First-principles data

- vacancy-compensated Al-doped Pca2₁ HfO2, Al on 6.25% of cation sites and vacancies on 1.56% of O sites, stress-free, Hf30Al2O63 SQS supercell, one configuration: r²SCAN+rVV10 mean Bader charge of Al 2.59 e, mean Bader charge of Hf 2.73 e, mean Bader charge of O -1.38 e
- the aqueous cleavage of the B-O bond of [BF3-OH]⁻ by HF, 3 further explicit waters, etchant at 1 mol/L, direct path with no adduct: r²SCAN-D4/SMD//B3LYP-D4 (remark: this method missed its lab check) Gibbs energy of the reactant complex relative to the separated reactants (25 °C) 8.3 kJ/mol, Gibbs energy of the transition state relative to the separated reactants (B-F forms and B-O breaks, 25 °C) 104.1 kJ/mol, Gibbs energy of the product complex relative to the separated reactants (25 °C) -9.2 kJ/mol
- cobalt monosilicide (P2_13), unsupported (100) film with a thickness of 0.66 nm, made, 12 atomic layers, both surfaces Co/Si-terminated and cut 0.87 Å above the next Co/Si plane, T = 300 K, transport along the higher-conductivity in-plane <100> direction: RPBE on rescaled r²SCAN geometries (remark: not checked against measurements; functionals differ widely on its moments; very sensitive to the Fermi level) ballistic conductance per width 2.48 G₀/nm, ballistic conductance per cross-sectional area 0.287 ×10¹⁵ S/m², ratio to the bulk's ballistic conductance per area 3.81, ratio to the bulk's conductivity (at the same constant relaxation time) 4.97, share of the ballistic conductance in the majority spin channel 70 %
- a-InGaZnO (In:Ga:Zn = 1:3:6), Ga atom (bonded to 4 O; 3.52 Å from the defect) at an O vacancy holding two H (charge +2; as one H on metal and a hydroxyl; the missing O was bonded to 1 In, 1 Ga and 2 Zn; nearest metals Ga at 1.9 Å, Zn at 2.0 Å, Zn at 2.2 Å, In at 3.1 Å and Ga at 3.5 Å): HSE06 on r²SCAN geometries (remark: such values missed their lab check; a learned potential made the glass) quadrupole coupling C_Q of ⁷¹Ga 21.6 MHz
- Co(CH3C(O)CHC(CH2)O)* → Co* + CH3C(O)CHC(CH2)O* over the Al/Co-terminated CoAl (110) surface: rev-vdW-DF2 (remark: this method missed its lab check; the saddle has no imaginary mode on a rigid slab; the program warned about an electronic state) activation barrier from the adsorbed reactant 0.49 eV
- vacancy-compensated Sc-doped Pca2₁ ZrO2, Sc on 6.25% of cation sites and vacancies on 1.56% of O sites, uniform switching through the tetragonal structure, (111) film, ε_biax = +1%, one quasirandom Zr30Sc2O63 cell: DFT (LDA) (remark: the same calculation in r2SCAN+rVV10 missed its lab check; real films switch at far lower fields) intrinsic coercive field from the path's steepest slope (forward) 7.2 MV/cm, intrinsic coercive field from the path's steepest slope (backward) 7.0 MV/cm
- amorphous InGaZnO4 of low density (4.75 g/cm³), Zn atom (neighbours O at 1.84, 1.85 and 1.93 Å; nearest metal In at 2.95 Å; 3.83 Å from the defect) at interstitial H (charge +1; as a hydroxyl; nearest metals In at 2.6 Å, In at 2.6 Å, Zn at 3.7 Å, Zn at 3.7 Å and Zn at 3.8 Å): LAK on r²SCAN geometries (remark: such values missed their lab check; a learned potential made the glass) quadrupole coupling C_Q of ⁶⁷Zn 56.5 MHz, field-gradient asymmetry η 0.33
- 2×1-reconstructed Ge(100) with OH and H sharing each dimer and no alternation of the OH side along the row, reaction O-H* + GaMe3 → O-GaMe2* + CH4 (first ligand exchange), 1.28 nm² simulation cell: transition-state theory on rev-vdW-DF2//r²SCAN+rVV10 (remark: r2SCAN+rVV10 missed its lab check on barriers) log10 of the rate constant of crossing the barrier in s⁻¹ (from the adsorbed state, 300 °C) 5.7, log10 of the rate constant of crossing the barrier in s⁻¹ (from the adsorbed state, 400 °C) 6.7
- MgO in the rock-salt structure with Be occupying 4 of the 16 Mg sites in the cell, one quasi-random cell, (111) film clamped to the lattice of NbN, space group P1, pseudocubic axes a ≤ b ≤ c, single domain at 0 K and fixed strain: DFT (LDA) (remark: the same calculation in r2SCAN+rVV10 missed its lab check; the rock-salt cell is probably only metastable; the rock-salt cell is far from its ideal form; for one orientation of the dopants; r2SCAN+rVV10 misses the rise in permittivity seen in real (Be,Mg)O films) mean static permittivity 12.2, static permittivity normal to the film 12.4, static permittivity along a 6.16, static permittivity along b 7.14, static permittivity along c 23.2
- zinc oxide, (Mg_Zn–V_Zn) defect complex, charge -1, spin 1/2, about Cs symmetry, nucleus: Zn with 4 O at 1.96 to 1.99 Å, 4.81 Å from the atom with the most spin, mean of 2 alike: PBEsol on HSE06 geometries net spin on the atom (in its Voronoi cell) 0.003 electrons
- gas-phase dissociative ionization e⁻ + EtCp → C7H8 (SMILES CCC1=CC=C[C]1) + H⁺ + 2 e⁻, parent molecule: ethylcyclopentadienyl radical: CCSD(T)//ωB97X-D3(BJ) (remark: not checked against measurements) thermochemical threshold energy at 0 K 18.45 eV
- amorphous ternary oxide containing gallium and zinc in a mole ratio of 1 to 5, Zn atom (bonded to 3 O; to 4 O without the defect; 2.26 Å from the defect) at an O vacancy (charge +2; the missing O was bonded to 4 Zn; nearest metals Zn at 2.3 Å, Zn at 2.7 Å, Zn at 2.8 Å, Zn at 3.4 Å and Zn at 3.7 Å): HSE06 on r²SCAN geometries (remark: such values missed their lab check; a learned potential made the glass) quadrupole coupling C_Q of ⁶⁷Zn 56.6 MHz
- HfO2 in the tetragonal P42/nmc phase, on a (101) polar-phase template at +1% epitaxial strain, each phase in its own minimum-energy orientation: DFT-PBEsol (remark: the same calculation in r2SCAN+rVV10 missed its lab check) energy relative to the polar Pca21 film 70.6 meV per formula unit
- wurtzite GaN (P63mc), Pd migration by the interstitial mechanism, path: the lowest for long-range travel within one plane, charge 0: DFT (r2SCAN) (remark: not checked against measurements) migration barrier at a hydrostatic volume change of +1.5% 0.695 eV, migration barrier at +2% biaxial strain in the (001) plane 0.820 eV, migration barrier at -1% strain under uniaxial stress along [100] in the most favourable orientation 0.677 eV
- rutile TiO2 with 2 Y for Ti and 1 O vacancy in 24 formula units, lowest arrangement found, stress-free, space group P1, the ideal rutile cell's axes a ≤ b: DFT-PBEsol (remark: not checked against measurements; the rutile cell can't hold a distortion that may lower it; the cell is polar, so this may be a frozen ferroelectric's response; undoped rutile TiO2 comes out much too soft; includes local shifts around the defects) ionic polarization from formal charges 7.6 μC/cm²
- gas-phase ion-pair formation e⁻ + ScCl3(NCMe) → ScCl3⁻ + MeCN⁺ + e⁻, NCMe: acetonitrile: PBE0-D3(BJ)//ωB97X-D3(BJ) (remark: not checked against measurements) thermochemical threshold energy at 0 K 11.30 eV